DFT results

* GdCo2Si2 [I4/mmm]: DFT (PBE) calculated E_g 0.00 eV
* BaPd3As2Te2 [R-3m]: hybrid DFT (HSE06) calculated E_g 0.18 eV
* iron(III) oxychloride (FeOCl) [Cm, monoclinic]: r2SCAN+U calculated E_g 1.68 eV [experiment: FeOCl (Pmmn): band gap 1.9 eV]
* Mn2Rh3As [Immm, orthorhombic]: DFT (r2SCAN) calculated E_g 0.00 eV